Computed values

PBE gives rhombohedral Sn₂Si₂CGe₃ in R3m, no. 160 a DOS near E_F (about ±0.2 eV) of 0.095 states/eV per atom.
LDA gives trigonal Ag₇In₃ in P3m1, no. 156 ((0001)-plane biaxial strain: -2.25%) a DOS near E_F (about ±0.2 eV) of 0.296 states/eV per atom and a mean biaxial stress (tension positive) of -4.894 GPa.
rVV10 gives trigonal Ge₂SbGaTe₅ in P3m1, no. 156 a DOS near E_F (about ±0.2 eV) of 0.288 states/eV per atom.
r2SCAN gives ε-dititanium nitride ((001)-plane biaxial strain: -2.4%) a DOS near E_F (about ±0.2 eV) of 0.456 states/eV per atom, a strain energy E_s of 22.52 meV/atom and a mean biaxial stress (tension positive) of -12.36 GPa.